Formula & System & Functional & Remark & Binding energy versus interstitial H 3.8 Å into amorphous HfO$_2$, positive if bound, p-type limit with E$_F$ at the a-InGa$_3$Zn$_2$O$_8$ VBM [eV] & H binding energy relative to interstitial H 3.8 Å into a-HfO$_2$, positive if bound, E$_F$ at midgap of a-InGa$_3$Zn$_2$O$_8$ [eV] & H binding energy relative to interstitial H 3.8 Å into a-HfO$_2$, positive if bound, E$_F$ at the CBM of a-InGa$_3$Zn$_2$O$_8$ [eV] \\
\hline
missing O atom with H added, near the boundary of amorphous HfO$_2$ on amorphous InGa$_3$Zn$_2$O$_8$ & 5.8 angstroms inside the HfO$_2$ (amorphous) from interface 1 & DFT-r2SCAN & one site in one model; a lower structure may be missing; the passivant doesn't stay bonded at the defect; not checked against measurements & -0.11 & -0.11 & -0.11 \\